Calculated properties

| Formula | Case | Theory | Remark | Result |
|---|---|---|---|---|
| bare (100) face of TiN | tricarbonyl(trimethylenemethane)ruthenium adsorbed on a full inhibitor layer of phenol (bound by phenol → C6H5O* + ½ H2; 5.6 per nm²), in-plane cell area 1.78 nm² | r²SCAN+rVV10 | - | nearest-neighbor distance from the molecule's C to inhibitor H 2.62 Å; height of the precursor Ru atom above the topmost heavy atom of the undisturbed layer 4.0 Å; adsorbate net charge from Bader analysis -0.01 e |
| Ru (0001), bare | (cyclopentadienyl)tris(dimethylamido)hafnium adsorbed on a full inhibitor layer of benzotriazole (bound by benzotriazole → C6H5N3*; 1.9 per nm²), in-plane cell area 1.57 nm² | r²SCAN+rVV10 | - | nearest-neighbor distance from the molecule's C to inhibitor H 2.30 Å; height of the precursor Hf atom above the topmost heavy atom of the undisturbed layer 2.2 Å; adsorbate net charge from Bader analysis -0.02 e |
| bare Ir(111) | tetrakis(dimethylamido)hafnium adsorbed on a full inhibitor layer of (dimethylamino)trimethylsilane (bound by SiMe3(NMe2) → SiC5H14N* + ½ H2; 1.9 per nm²), 1.59 nm² cell | r²SCAN+rVV10 | - | nearest-neighbor distance from the molecule's C to inhibitor H 2.55 Å; height of the precursor Hf atom above the topmost heavy atom of the undisturbed layer 1.8 Å; adsorbate net charge from Bader analysis 0.00 e |
| wurtzite-phase ZnO(0001) hydroxylated to a coverage of 5.6 bridge-bonded OH per nm² | bis(ethylcyclopentadienyl)ruthenium adsorbed on a full inhibitor layer of aniline (bound by aniline + OH* → C6H6N* + H2O; 4.9 per nm²), in-plane cell area 1.44 nm² | r²SCAN+rVV10 | the polar slab has an unscreened field | nearest-neighbor distance from the molecule's C to inhibitor H 2.59 Å; height of the precursor Ru atom above the topmost heavy atom of the undisturbed layer 2.8 Å; adsorbate net charge from Bader analysis 0.00 e |
| Mo (110), bare | Mo(CO)6 adsorbed on a full inhibitor layer of 3-hexyne (bound by hexyne → C6H9* + ½ H2; 3.3 per nm²), in-plane cell area 1.54 nm² | r²SCAN+rVV10 | - | nearest-neighbor distance from the molecule's C to inhibitor H 2.64 Å; height of the precursor Mo atom above the topmost heavy atom of the undisturbed layer 3.3 Å; adsorbate net charge from Bader analysis -0.03 e |
| a-HfO2 (6.7 OH/nm²) | dimethylbis(methylcyclopentadienyl)hafnium adsorbed on a full inhibitor layer of acetylacetone (enol) (bound by Hacac + OH* → C5H7O2* + H2O; 3.3 per nm²), in-plane cell area 1.19 nm² | r²SCAN+rVV10 | one patch of a glass that a learned potential made | nearest-neighbor distance from the molecule's C to inhibitor H 2.68 Å; height of the precursor Hf atom above the topmost heavy atom of the undisturbed layer 2.8 Å; adsorbate net charge from Bader analysis 0.00 e |
| Cu (111), bare | tricarbonyl(trimethylenemethane)ruthenium adsorbed on a full inhibitor layer of butyltrihydroxysilane (bound by Si(nBu)(OH)3 → SiC4H11O3* + ½ H2; 5.4 per nm²), in-plane cell area 1.48 nm² | r²SCAN+rVV10 | the reference layer relaxed to a lower form | nearest-neighbor distance from the molecule's C to inhibitor H 2.66 Å; height of the precursor Ru atom above the topmost heavy atom of the undisturbed layer 2.8 Å; adsorbate net charge from Bader analysis -0.01 e |
| W(110), with half a layer of O in threefold hollows (2×1) | bis(ethylcyclopentadienyl)ruthenium adsorbed on a full inhibitor layer of aniline (bound by aniline → C6H6N* + ½ H2; 3.5 per nm²), 1.70 nm² cell | r²SCAN+rVV10 | - | nearest-neighbor distance from the molecule's C to inhibitor H 2.64 Å; height of the precursor Ru atom above the topmost heavy atom of the undisturbed layer 3.2 Å; adsorbate net charge from Bader analysis 0.00 e |
| amorphous SiO2 with 4.1 OH per nm² | bis(ethylcyclopentadienyl)ruthenium adsorbed on a full inhibitor layer of phenol (bound by phenol + OH* → C6H5O* + H2O; 4.1 per nm²), 1.45 nm² cell | r²SCAN+rVV10 | one patch of a glass that a learned potential made; the slab has a lower form | nearest-neighbor distance from the molecule's C to inhibitor H 2.62 Å; height of the precursor Ru atom above the topmost heavy atom of the undisturbed layer 0.3 Å; adsorbate net charge from Bader analysis 0.01 e |